Calculations on tetragonal (P42/nmc) HfO2 with Ce on 6.25% of the cation sites (clamped to the polar phase's (111) plane at -1% biaxial strain, in its own lowest orientation, one quasi-random Hf30Ce2O64 cell) with r²SCAN+rVV10 (remark: the tetragonal cell is distorted, and is tetragonal only on average) yield an effective coordination of Ce atoms of 6.8, an average bond length of Ce of 2.269 Å, an effective coordination of Hf atoms of 6.2, an average bond length of Hf of 2.116 Å, an effective coordination of O atoms of 3.2 and an average bond length of O of 2.126 Å. Calculations on Hf₀.₅Zr₀.₅O₂:Ce (Pca2₁, Ce on 6.25% of cation sites) ((001) film, -3% biaxial strain, one Hf₁₅Zr₁₅Ce₂O₆₄ SQS) with r²SCAN+rVV10 yield an effective coordination of Ce atoms of 6.6, an average bond length of Ce of 2.237 Å, an effective coordination of Hf atoms of 6.8, an average bond length of Hf of 2.112 Å, an effective coordination of Zr atoms of 6.8 and an average bond length of Zr of 2.123 Å. With r²SCAN+rVV10, we obtain for ZrO₂ + 6.25 at.% Ce (cation basis), orthorhombic Pbca, antipolar (coherent with the (111) plane of the polar phase at +3% biaxial strain, in its own most stable orientation, one SQS supercell (Zr₃₀Ce₂O₆₄)) an effective coordination of Ce atoms of 6.9, an average bond length of Ce of 2.296 Å, an effective coordination of Zr atoms of 6.7, an average bond length of Zr of 2.170 Å, an effective coordination of O atoms of 3.4 and an average bond length of O of 2.175 Å. Calculations on the tetragonal P42/nmc phase of ZrO₂ with 12.5% of its cations replaced by Ce atoms clustered on adjacent sites (σ = 0, Zr₂₈Ce₄O₆₄ supercell) with r²SCAN+rVV10 yield an effective coordination of Ce atoms of 7.6, an average bond length of Ce of 2.293 Å, an effective coordination of Zr atoms of 6.7, an average bond length of Zr of 2.161 Å, an effective coordination of O atoms of 3.4 and an average bond length of O of 2.175 Å. With r²SCAN+rVV10, we obtain for the tetragonal P42/nmc phase of HfO₂ with 12.5% of its cations replaced by Ce atoms clustered on adjacent sites (σ = 0, Hf₂₈Ce₄O₆₄ supercell) (remark: the tetragonal cell is distorted, and is tetragonal only on average) an effective coordination of Ce atoms of 7.6, an average bond length of Ce of 2.302 Å, an effective coordination of Hf atoms of 6.5, an average bond length of Hf of 2.134 Å, an effective coordination of O atoms of 3.3 and an average bond length of O of 2.152 Å.